Calculated properties

an extra Co atom in amorphous TeO2, charge +1, Fermi level at mid-gap, mean over cells' lowest sites by r2SCAN meta-GGA (remark: not checked against measurements; a learned potential made the glass; charge or spin leaves the guest in some cells) -> solution energy relative to bulk Co -0.06 eV, incorporation energy relative to an isolated Co atom -4.69 eV
the reaction CH3NCH2* → CH3N* + CH2* on Al/Cu-terminated θ-CuAl2(101) by r2SCAN+rVV10//rev-vdW-DF2 (remark: the same calculation in rev-vdW-DF2 missed its lab check) -> E<sub>a</sub> from the adsorbed reactant 1.51 eV, E<sub>a</sub>,app (from the gas-phase reactant) -0.27 eV
interstitial hydrogen close to the interface of o-HfO<sub>2</sub>(100) with amorphous SiO<sub>2</sub>, site 4.0 Å deep in the orthorhombic HfO<sub>2</sub> from interface 2, bound to 1 O (charge +1) or to 3 Hf (charge -2) by HSE06 hybrid DFT (remark: one site in one model; the H stays a proton, with its electrons on the stack's own atoms) -> integrated spin density in charge state 0 1 Bohr magnetons, d(H–O), shortest bond of the H atom, q = 0 0.968 Å, atomic charge of H in the intrinsic atomic orbital basis, charge state 0 0.35 e, max. Hirshfeld spin per atom (Hf, q = 0) 0.33 Bohr magnetons
LaCl<sub>3</sub> (10-10) surface, ligand transfer Cl* + Zn(C2H5)2 → C2H5* + ZnCl(C2H5), which hands C2H5 to a top La atom (originally bonded to 8 Cl), 1.96 nm² slab cell by ωB97M-V//r2SCAN+rVV10 (remark: not checked against measurements) -> binding energy of the reactant on the surface before reaction (negative if bound) -0.98 eV, ΔE<sub>rxn</sub> (separated reactants → separated products) 1.02 eV, reaction energy to the adsorbed products, referenced to the separated reactants, excluding desorption -0.02 eV, E<sub>des</sub>(product) 1.04 eV
H<sub>3</sub>PO<sub>4</sub>-mediated Mo–O bond scission in the MoO<sub>3</sub> model cluster MoO<sub>2</sub>(OH)-OMoO<sub>2</sub>OH in water, 1 M etchant, 4 more waters treated explicitly, bond from the metal to the incoming group forms first by LC-ωPBE-D3(BJ)/SMD//B3LYP-D4 (remark: this method missed its lab check; includes the metal's uptake of water; the metal may hold too few waters; forms with a further bridge, which can be much lower, were left out) -> Gibbs free energy of the product complex relative to the separated reactants at 25 °C -6.1 kJ/mol
monoclinic ZrO<sub>2</sub>, titanium-scandium pair (TiZr–ScZr), charge 0, spin 1/2, about C1 symmetry, nucleus: Zr with 7 O at 2.06 to 2.26 Å, 2.26 Å from the atom with the most spin by r2SCAN on HSE06 geometries (remark: a lower, rearranged state exists; the isotropic part is numerically unsure by about 3 MHz; the isotropic part lacks core polarization; in a test radical the isotropic part was over 25% off the all-electron value) -> isotropic hyperfine parameter a for zirconium-91 8.47 MHz
Ir (space group #225), off-center S_Ir defect, supercell size: 108 sites by r2SCAN meta-GGA (remark: not checked against measurements) -> stabilisation energy ΔE with respect to interstitial sulfur (any substituted host atom moved to the bulk) 2.47 eV
amorphous HfO<sub>2</sub> with 6.7 OH groups/nm², surface Hf atom (bonded to 6 O, and to N of the adsorbate; 3.0 Å below the adsorbate-free surface's top heavy atom) beside intact adsorbed Al(NMe2)3, areal coverage of 0.84 per square nanometer by PBEsol ΔSCF on r2SCAN+rVV10 geometries (remark: its lab check passed, but had no case like this; one small patch, and a learned potential made the glass; at best metastable, as a reacted form is lower; less sure for a transition metal in a compound) -> Hf 4f7/2 core-level shift with respect to the substrate line 0.32 eV
α-cristobalite SiO2(101) with 4.9 single silanols per nm², band of the rock of CH3 bonded to Si (mixed with the antisymmetric Si-C stretch of CH3 bonded to Si; the 2nd highest in wavenumber of 3 such; 2 modes per cell) at the reacting site before the step O-SiMe3* + Al2Me6 → O-Al2Me5* + SiMe4 (earlier: SiMe3(NMe2) binds at O-H and loses NMe2 as HNMe2), 1.6 nm² cell by r2SCAN+rVV10 (remark: such values missed their lab check in r2SCAN+rVV10) -> harmonic vibrational frequency (intensity-weighted average) 764 cm^-1, harmonic band position after H → D exchange 621 cm^-1
substitutional Hf on an Ga site near the amorphous HfO<sub>2</sub>/amorphous InGaZnO<sub>4</sub> interface, d = 3.3 Å from interface 1 into a-InGaZnO<sub>4</sub>, local coordination 4 × O by HSE06 hybrid DFT (remark: one site in one model) -> integrated spin density in charge state +1 0.00 Bohr magnetons, d(Hf–O), shortest bond of the Hf atom, q = +1 2.025 Å, atomic charge of Hf in the intrinsic atomic orbital basis, charge state +1 1.63 e
o-phase Hf<sub>0.5</sub>Zr<sub>0.5</sub>O<sub>2</sub>(100) on an amorphous Al<sub>2</sub>O<sub>3</sub> layer, Hf atom (bonded to 6 O at 2.07 to 2.32 Å; 2.1 Å from the defect's centre; 1.1 Å into the orthorhombic Hf0.5Zr0.5O2 from the interface) at an O vacancy (charge 0; at the interface) in a stack by HSE06 ΔSCF (remark: atoms' shifts narrowly missed their lab check; one small model of the interface; the alloy is an ordered stand-in; the frozen core made Hf's shifts 21% too large in test molecules) -> Hf 4f BE shift with respect to the mean line of pristine o-Hf<sub>0.5</sub>Zr<sub>0.5</sub>O<sub>2</sub> -0.78 eV
amorphous oxide of In and Zn in the atomic ratio 1:2, In atom (bonded to 5 O and 1 H; to 6 O without the defect; 2.37 Å from the defect) at an O vacancy with one H 2.5 Å away (charge -1; as H on metal; the missing O was bonded to 1 In and 3 Zn; the metals nearest to the vacant site are In at 1.6 Å, Zn at 1.8 Å, Zn at 1.8 Å, Zn at 2.1 Å and In at 3.4 Å) by r2SCAN meta-GGA (remark: such values missed their lab check, which had only other elements; a learned potential made the glass; it may ionize in a larger cell; metals trap two of the electrons, and in HSE06 such forms are almost never as stable as charge +1) -> C_Q(¹¹⁵In) 280 MHz, η<sub>Q</sub> 0.29